Computed values

Calculations on a surface Mo atom (bonded to 10 Mo, and to N of the adsorbate; 0.2 Å above the adsorbate-free surface's top heavy atom; one of 3 alike) beside intact adsorbed Hf(NEtMe)4 on bare Mo(110) surface (surface concentration Γ = 0.65 nm⁻²) with r²SCAN on r²SCAN+rVV10 geometries yield a Bader atomic charge q(Mo) in the electronic ground state of 0.11 e, an atoms-in-molecules (AIM) charge on Mo with the core vacancy present and its charge counted of -0.34 e and a spread of initial-state Mo 3d5/2 binding-energy shifts over like sites (maximum minus minimum) of 0.07 eV.